Computed values

| Formula | Symmetry | System | Functional | Remark | Result |
|---|---|---|---|---|---|
| Cd$_{2}$SnSiP$_{4}$ | I$\bar{4}$ | Sb substitutional on Sn (Sb$_\text{Sn}$) | r2SCAN, against HSE06's band edges | - | donor level below the CBM 0.56 eV; acceptor energy level E$_{A}$ measured from the top of the valence band 1.78 eV; distance of the deepest charge transition level from the closer band edge 0.56 eV |
| gallium titanium nitride GaTi$_{3}$N$_{2}$ | P6$_{3}$/mmc | dilute Ni dopant | PBEsol | - | enthalpy of solution of Ni substituting for Ga 0.54 eV; E$_{sol}$(Ni_Ga) at the solubility limit 1.12 eV; relaxation volume of Ni on the Ga site -2.1 Å3 |
| Lu3Ga5O12 | Ia-3d | interstitial Ag | the study of a defect (r2SCAN, against HSE06's band edges) | - | defect formation energy at mid-gap under the most favorable growth conditions 5.20 eV; interstitial E$_{f}$ at E$_{F}$ = E$_{g}$/2 (elemental chemical potential) 5.20 eV |
| Zn$_{5}$SeS$_{4}$ | I$\bar{4}$ | - | r2SCAN+rVV10 | - | ρ 4.45 g/cm^3; decomposition energy ΔE$_{d}$ (compound minus competing phases) 4 meV atom⁻¹; cohesive energy 3.28 eV atom⁻¹ |
| titanium oxide Ti$_{3}$O$_{4}$ | I4/mmm | - | PBEsol | - | shear modulus μ 129 GPa; Young's modulus E 326 GPa |
| calcium iridium oxide CaIr$_{2}$O$_{6}$ | P$\bar{3}$1m | - | r2SCAN | - | average volume per atom 12.9 Å3/atom |
| barium copper oxide BaCu$_{2}$O$_{2}$ | I4$_{1}$/amd | - | HSE06 | - | calculated band gap 2.59 eV |
| Cd$_{2}$Si$_{2}$As$_{3}$P | C2 | - | r2SCAN+D4 | - | total magnetic moment per atom 0.00 μ_B/atom |
| CrZrSbO$_{6}$ | P4$_{2}$nm | - | HSE06 (on a learned potential's structures, which DFT didn't relax again where its forces were small, with any size correction from that potential's own relaxations, and in HSE06's lattice) | here with no correction for the supercell's size | HSE06 migration barrier of interstitial Cu along the lowest-energy path 0.916 eV |
| Ga$_{24}$RuB$_{7}$N$_{32}$ | P1 | - | r2SCAN | the magnetic order is undecided | total magnetic moment per atom 0.02 μ_B/atom |
| Ti$_{4}$Ga$_{5}$Sn intermetallic | P4/m | - | r2SCAN | - | total magnetic moment per atom 0.00 μ_B/atom |
| ZnSc$_{2}$O$_{4}$ spinel | - | - | r2SCAN | - | particle elongation (Gibbs–Wulff construction) 1; Wulff shape flatness 1; largest {hkl} Wulff area fraction 45 %; Wulff-averaged surface energy 1.38 J/m2; E$_{f}$ of a 5 nm nanoparticle -3.052 eV atom⁻¹; degree of sphericity of the equilibrium crystal habit 0.94 |